Calculated properties

| formula | symmetry | method | result |
|---|---|---|---|
| AsTeI | P6_3mc, No. 186 | vdW-DF3-opt2 | calculated band gap 0.94 eV |
| CdBeSiSe4 | I-4, No. 82 | r²SCAN+rVV10 | calculated band gap 2.92 eV |
| Ru: the Ru(0001) surface with 1 C and 1 O added, structure 9d2678 | - | PBEsol | energy from the start -1.12 eV |
| rock-salt CaTe | Fm-3m | HSE06 hybrid DFT | calculated least direct gap 3.51 eV |